Computed values

Sc<sub>2</sub>CS [I-42d, No. 122] by LDA => hole mass (harmonic mean over directions) 0.382 m_e
Au<sub>5</sub>Cu [P4/mmm, No. 123] by PET-MAD-S 1.6 (machine-learned potential) => formation energy -0.02 eV per atom
K<sub>2</sub>S<sub>2</sub>O<sub>5</sub> [P2<sub>1</sub>/m, No. 11], under biaxial strain of -0.75% in the (001) plane by HSE06 => calculated band gap 4.89 eV
zinc-blende SiGe [F-43m], +1.5% shear strain between [001] and [110] by GFN1-xTB (tight binding) => energy relative to the unstrained cell 0.752 meV/atom, shear stress 0.734 GPa
Cd<sub>3</sub>Zn<sub>4</sub>Te<sub>7</sub> [R3m, No. 160] by r2SCAN+rVV10 => formation energy -0.50 eV per atom
ZrS [P4/nmm, No. 129], (110) in-plane biaxial strain of +1.6%, no out-of-plane cell relaxation by rev-vdW-DF2 => density of states within about 0.2 eV of the Fermi level 0.711 states/eV per atom, energy relative to the unstrained cell 9.268 meV/atom, mean in-plane stress, positive in tension 4.822 GPa
Al2NP [P3m1] by PBEsol (remark: without LO-TO splitting) => highest zone-center phonon frequency 723 cm⁻¹
AlSb [P4<sub>2</sub>/mnm, No. 136] by LC-ωPBE => calculated band gap 5.48 eV [experimental value: AlSb (F-43m): band gap 1.6 eV (300 K)]